Ba3 O9 Rh2 W1 (P63/mmc)
functional: DFT-r2SCAN
computed direct gap Eg,dir with spin-orbit coupling included: 1.78 eV

Ge1 Mg4 Sn1 (P4/mmm)
functional: DFT-r2SCAN
computed direct gap Eg,dir with spin-orbit coupling included: 0.11 eV

Rb2PbBr4 (Pbam)
functional: r²SCAN+rVV10
computed direct gap Eg,dir with spin-orbit coupling included: 2.99 eV

Au3 K2 Rb1 Sb2 (R-3m)
functional: r²SCAN+rVV10
computed direct gap Eg,dir with spin-orbit coupling included: 0.87 eV